RbScO2 (P4/nmm), at 3 GPa by GGA-PBEsol (remark: without LO-TO splitting) → ω_max(Γ) 782 cm⁻¹